formula & space group & functional & compression modulus [GPa] \\
\hline
Ti$_{6}$GaSi & P$\bar{6}$m2, no. 187 & DFT-r2SCAN & 133 \\
Ti$_{3}$Ru$_{4}$Si & P4/mmm, no. 123 & DFT-r2SCAN & 246 \\
In$_{4}$GeAs$_{2}$S & I$\bar{4}$, no. 82 & r2SCAN+rVV10 & 57 \\
MnGa$_{2}$ & P4/mmm, no. 123 & r2SCAN+rVV10 & 98 \\